Computed values

Within r2SCAN + T-matrix, Re on Mg's site in MgO (Fm-3m) (charge -1) (remark: not checked against measurements; the defect's scattering is probably a little low; a charged defect's resonance can depend on the cell's size) is found to have a lowest resonant phonon-scattering frequency (sharp or broad, from the scattering phase shifts) of 4.3 THz.
N incorporated on the O sublattice in β-Ga2O3 (threefold (two tetrahedral Ga neighbors) O site, charge -1) was studied in r2SCAN + T-matrix (remark: not checked against measurements; the defect's scattering is probably a little low; a charged defect's resonance can depend on the cell's size), where its lowest resonant phonon-scattering frequency (sharp or broad, from the scattering phase shifts) equals 5.4 THz.